First-principles data

TiNbPt3 (space group #107)
functional: PBEsol
density ρ: 15.73 g/cm^3
energy above the lowest-energy combination of other phases: 99 meV per atom
N(E_F): 0.70 per eV per atom

Sr3As2O6 (space group #161)
functional: r2SCAN
density ρ: 4.70 g/cm^3
energy of cohesion: 4.90 eV atom⁻¹

CoAlO3 (space group R-3)
functional: r2SCAN
density ρ: 5.22 g/cm^3
energy above the lowest-energy combination of other phases: 49 meV per atom
energy of cohesion: 5.64 eV atom⁻¹

BaLaBiBeS5 (space group P212121)
functional: r2SCAN+rVV10
density ρ: 5.20 g/cm^3
energy of cohesion: 4.81 eV atom⁻¹

GeNb4Se8 (space group #186)
functional: r2SCAN+rVV10
density ρ: 5.86 g/cm^3
energy above the lowest-energy combination of other phases: 43 meV per atom
energy of cohesion: 4.95 eV atom⁻¹
N(E_F): 0.43 per eV per atom

Li2LaCoH8 (space group #164)
functional: r2SCAN
density ρ: 3.53 g/cm^3
energy above the lowest-energy combination of other phases: -13 meV per atom
energy of cohesion: 3.02 eV atom⁻¹

tin disulfide (space group #163)
functional: r2SCAN+rVV10
density ρ: 4.15 g/cm^3
energy above the lowest-energy combination of other phases: 14 meV per atom
energy of cohesion: 3.71 eV atom⁻¹
measured: SnS2 (P-3m1): cohesive energy 3.49 eV per atom (heats of formation); SnS2 (α): density 4.5 g/cm³

RbMgBi (space group #129)
functional: r2SCAN+rVV10
density ρ: 5.02 g/cm^3
energy above the lowest-energy combination of other phases: -148 meV per atom
energy of cohesion: 2.35 eV atom⁻¹

BeHf5N3 (space group #156)
functional: r2SCAN
density ρ: 12.59 g/cm^3
energy above the lowest-energy combination of other phases: 81 meV per atom
energy of cohesion: 6.86 eV atom⁻¹
N(E_F): 0.24 per eV per atom

Ni4Zn3Ge (space group #229)
functional: r2SCAN
density ρ: 8.94 g/cm^3
energy above the lowest-energy combination of other phases: 19 meV per atom
energy of cohesion: 3.60 eV atom⁻¹
N(E_F): 0.50 per eV per atom

Pd6B (space group #148)
functional: r2SCAN
density ρ: 10.95 g/cm^3
energy above the lowest-energy combination of other phases: 19 meV per atom
energy of cohesion: 4.58 eV atom⁻¹
N(E_F): 0.46 per eV per atom

Zn2Sb(BO3)3 (space group P-3c1)
functional: r2SCAN+rVV10
density ρ: 4.92 g/cm^3
energy above the lowest-energy combination of other phases: 64 meV per atom
energy of cohesion: 5.45 eV atom⁻¹

Sr4Y6Si6O25 (space group P-6)
functional: r2SCAN
density ρ: 4.41 g/cm^3
energy above the lowest-energy combination of other phases: 25 meV per atom
energy of cohesion: 6.67 eV atom⁻¹

Ti3GaN (space group #221)
functional: r2SCAN
density ρ: 5.51 g/cm^3
energy above the lowest-energy combination of other phases: 111 meV per atom
energy of cohesion: 5.40 eV atom⁻¹
N(E_F): 0.82 per eV per atom

NdCuS2 (space group #14)
functional: r2SCAN
density ρ: 5.66 g/cm^3
energy above the lowest-energy combination of other phases: -35 meV per atom

calcium thorium phosphate (space group #119)
functional: r2SCAN
density ρ: 5.00 g/cm^3
energy above the lowest-energy combination of other phases: -56 meV per atom
energy of cohesion: 6.35 eV atom⁻¹
measured: CaTh(PO4)2 (brabantite, monazite type, P21/c): density 5.26 g/cm³ (X-ray density, unheated natural mineral, X-ray diffraction)